hexagonal YRu$_3$B$_2$ (yttrium ruthenium boride) in P6/mmm, no. 191
functional: r2SCAN+rVV10
G: 114 GPa
elastic modulus (E): 296 GPa

tetragonal MgCoAlO$_4$ (magnesium cobalt aluminum oxide) in P4$_1$22, no. 91
functional: r2SCAN+U
G: 98 GPa
elastic modulus (E): 253 GPa

HfZrN2 in P63/mmc
functional: r2SCAN
G: 189 GPa
elastic modulus (E): 457 GPa

TmAgTe2 in P3m1
functional: r2SCAN+rVV10
G: 13 GPa
elastic modulus (E): 36 GPa